## Ni3Ir2Cu (space group Fddd)
r2SCAN results
magnetisation: 0.42 T
spin polarisation at Fermi level: -24 %